* CH3CH2OH(ads) → CH3CH2O(ads) + H(ads) on Me-amd-precovered (3.1 nm⁻²) Ru(0001), 1.59 nm² cell, Me-amd: N,N'-dimethylacetamidinate: RPBE//rev-vdW-DF2 (remark: it binds differently on the clean surface; the clean surface's cell may differ in width) difference in gas-referenced transition-state energy between the covered and clean surfaces (covered − clean) 1.10 eV
* IrF6* + H* → IrF5* + HF* over Ir(211) at an H precoverage of 5.5 per nm², A = 1.09 nm²: RPBE//rev-vdW-DF2 (remark: only an estimate, as no saddle converged; it binds differently on the clean surface; the clean surface's value is doubtful) difference in gas-referenced transition-state energy between the covered and clean surfaces (covered − clean) 0.92 eV
* the reaction Ni(iPr-dad)2* → Ni(iPr-dad)* + iPr-dad* on Al/Ni-terminated NiAl(110) precovered with 7.3 CH3 per nm², 1.64 nm² cell, iPr-dad: 1,4-diisopropyl-1,4-diazabutadiene: r2SCAN+rVV10//rev-vdW-DF2 (remark: the same calculation in rev-vdW-DF2 missed its lab check on clean surfaces' barriers; the clean surface's value is doubtful) difference in gas-referenced transition-state energy between the covered and clean surfaces (covered − clean) 1.84 eV
* reaction H2O2* → 2 OH* on Rh(111) precovered with 1.9 (MeCp) per nm², A = 1.57 nm²: RPBE//rev-vdW-DF2 (remark: the clean surface's value is doubtful; the clean surface's cell may differ in width; the top lies below the separated reactants or products) difference in gas-referenced transition-state energy between the covered and clean surfaces (covered − clean) -0.07 eV
* reaction Mo((CH3)3CN)2Cl2* → Mo((CH3)3CN)Cl2* + (CH3)3CN* on Mo(110) precovered with 9.1 CO per nm², A = 1.75 nm²: RPBE//rev-vdW-DF2 (remark: the barrier may be far too high, as the path may not begin at the reactant's lowest pose; the surface itself rearranges; the layer rearranges into a higher form than its reference, and a lower one may exist; the clean surface was searched harder than the layer; only an estimate, as no saddle converged) difference in gas-referenced transition-state energy between the covered and clean surfaces (covered − clean) 4.78 eV
* dissociation of adsorbed Si3H8 into adsorbed SiH3SiH2SiH2 and H on CH2CHCH2-precovered Ni/Si-terminated NiSi(111) (1.7 CH2CHCH2/nm²), A = 1.16 nm²: r2SCAN+rVV10//rev-vdW-DF2 (remark: the same calculation in rev-vdW-DF2 missed its lab check on clean surfaces' barriers; the saddle has no imaginary mode on a rigid slab; the saddle is mainly another motion than the bond's breaking; it binds differently on the clean surface) difference in gas-referenced transition-state energy between the covered and clean surfaces (covered − clean) 0.31 eV
* the reaction Si3H8* → SiH3SiH2SiH2* + H* on Si-terminated PtSi(011) (axes b < a < c) precovered with 5.1 F per nm², 1.58 nm² cell: RPBE//rev-vdW-DF2 (remark: it binds differently on the clean surface) difference in gas-referenced transition-state energy between the covered and clean surfaces (covered − clean) 0.52 eV
* reaction Al(CH3)3* → Al(CH3)2* + CH3* on Al-terminated RuAl(100) precovered with 1.2 (EtCp) per nm², A = 1.61 nm²: RPBE//rev-vdW-DF2 (remark: the barrier may be too high, as the path starts above the reactants' lowest state; the saddle has no imaginary mode on a rigid slab; the layer rearranges into a higher form than its reference, and a lower one may exist; the search may have missed a lower arrangement of the layer; the clean surface's cell may differ in width) difference in gas-referenced transition-state energy between the covered and clean surfaces (covered − clean) 0.25 eV
* reaction Ti(N(CH3)2)4* → Ti(N(CH3)2)3* + N(CH3)2* on Si-terminated C54-TiSi2(111) precovered with 3.9 N(CH3)2 per nm², A = 1.82 nm²: RPBE//rev-vdW-DF2 (remark: the search may have missed a lower arrangement of the layer; it binds differently on the clean surface) difference in gas-referenced transition-state energy between the covered and clean surfaces (covered − clean) 3.11 eV
* SiH2I2(ads) → SiH2I(ads) + I(ads) on NbSi2(10-12) (Si termination, Cl precoverage 9.1 nm⁻²), A = 1.53 nm²: r2SCAN+rVV10//rev-vdW-DF2 (remark: the same calculation in rev-vdW-DF2 missed its lab check on clean surfaces' barriers; the layer has a lower arrangement that the search missed; the surface itself rearranges; counts from the reactant's rearranged layer; the top may be too high, as its layer is in a higher form than the reactant's; the search may have missed a lower arrangement of the layer; may include a further rebuilding of the surface; it binds differently on the clean surface) difference in gas-referenced transition-state energy between the covered and clean surfaces (covered − clean) 4.40 eV
* dissociation of adsorbed ScBr3 into adsorbed ScBr2 and Br on CH3CH(CH2)CH3-precovered Al/Sc-terminated Al3Sc(111) (3.4 CH3CH(CH2)CH3/nm²), A = 1.16 nm²: rev-vdW-DF2 (remark: this method missed its lab check on clean surfaces' barriers; the barrier may be too high, as the path starts above the reactants' lowest state; the saddle has no imaginary mode on a rigid slab; the layer rearranges into a higher form than its reference, and a lower one may exist) difference in gas-referenced transition-state energy between the covered and clean surfaces (covered − clean) 1.60 eV
* the reaction SiH3N(CH3)2* → N(CH3)2* + SiH3* on Si-terminated tetragonal WSi2(112) precovered with 4.0 N(CH3)2 per nm², 1.24 nm² cell: optB88-vdW//rev-vdW-DF2 (remark: the same calculation in rev-vdW-DF2 missed its lab check on clean surfaces' barriers; only an estimate, as no saddle converged; it binds differently on the clean surface) difference in gas-referenced transition-state energy between the covered and clean surfaces (covered − clean) 2.01 eV
* reaction RhCl(CO)2* + H* → Rh(CO)2* + HCl* on Si-terminated MnP-type RhSi(011) (axes b < a < c) precovered with 12.6 H per nm², A = 1.58 nm²: r2SCAN+rVV10//rev-vdW-DF2 (remark: the same calculation in rev-vdW-DF2 missed its lab check on clean surfaces' barriers) difference in gas-referenced transition-state energy between the covered and clean surfaces (covered − clean) 1.63 eV
* formation of SiH3SiHSiH3* and H* from Si3H8* on the Co/Si-terminated CoSi(100) slab at an initial coverage of 13.7 Si* per nm², A = 1.17 nm²: r2SCAN+rVV10//rev-vdW-DF2 (remark: the same calculation in rev-vdW-DF2 missed its lab check on clean surfaces' barriers; the slab's lower magnetic state isn't used; it binds differently on the clean surface; the clean surface's value is doubtful) difference in gas-referenced transition-state energy between the covered and clean surfaces (covered − clean) 3.59 eV
* Si2Cl6* → 2 SiCl3* step on MoSi2(112) (tetragonal, Si-terminated) at an Cl precoverage of 6.5 atoms per nm², A = 1.24 nm²: RPBE//rev-vdW-DF2 (remark: the surface itself rearranges; the layer rearranges into a higher form than its reference, and a lower one may exist; may include a further rebuilding of the surface; a lower path, on which other bonds change too, may exist; the clean surface's value is doubtful) difference in gas-referenced transition-state energy between the covered and clean surfaces (covered − clean) 4.53 eV